compound  space group  functional  result
AlZn2Y5  I4/mcm, tetragonal  DFT-r2SCAN  elastic constant (C11) 90.4 GPa; elastic constant (C12) 35.4 GPa; elastic constant (C13) 46.0 GPa; elastic constant (C33) 64.8 GPa; elastic constant (C44) 26.9 GPa; elastic constant (C66) 29.5 GPa
YRu6P4  P-6m2  DFT-r2SCAN  unscreened plasma energy of free electrons 3.13 eV; least unscreened plasma energy over polarisations 2.36 eV; lowest plasmon 22.33 eV; sunlight absorbed by an opaque piece 46 %; daylight through a 10 nm film 22 %; width of hyperbolic range 0.00 eV
AgZnRhF6  P-31c  DFT-r2SCAN  distance to the next valence band 0.00 eV
Pt3Pd3Sc2  Pmmm, orthorhombic  DFT-r2SCAN  volume 15.7 Å³ per atom